DFT results

| formula | space group | system | functional | remark | ionization potential (IP) [eV] |
|---|---|---|---|---|---|
| Sn2GeSi (001) | #11 | H-passivated thin film, t = 20.9 Å | PBEsol+D3(BJ) | - | 4.2 |
| Rb2AgAuH6 | I4/mmm | (100) surface, 8.7 Å film | HSE06 | - | 5.3 |
| Hf4S7Se | - | nanosheet | HSE06+SOC | - | 6.6 |
| nickel dioxide (NiO2) | - | nanosheet | r²SCAN | - | 8.8 |
| Mg2Cd2S3Te (11-20) | #156 | 10.5-Å-thick slab | sX-LDA | - | 5.8 |
| Na3HoCl6 (010) | #14 | 3.6-Å-thick slab | HSE06 | - | 7.6 |
| Bi5SbS3Te6 | - | sheet | r²SCAN | doubtful | 5.4 |
| RbLiCl2 (100) | #63 | 4.1-Å-thick slab | HSEsol | - | 7.6 |
| CdHg2S3 (100) | #119 | 8.3-Å-thick slab | GGA-PBEsol | - | 5.7 |
| CaAl2Si2-type BaMg2As2 (11-20) | - | 6.7-Å-thick slab | LDA | - | 3.7 |
| BaCuSb (11-20) | #194 | 6.8-Å-thick slab | r2SCAN+D3(BJ) | - | 3.5 |
| CdGaNO | Pca21 | (100) surface, 11.6 Å film | SOGGA | - | 5.3 |
| BaBi2O4 | #166 | nanosheet, thickness of 2 layers | r2SCAN+rVV10 | - | 4.7 |
| V2CdBr6 | - | nanosheet | HSE06+SOC | - | 6.5 |
| HfSn4S9Se | - | neutral point defect Se_S (site 3 of 9) in a sheet, periodic cell with 30 atoms | GGA-PBEsol | - | 6.1 |
| ZnWN2 | P63/mmc | (11-20) surface, 4.3 Å film | mBEEF | - | 4.2 |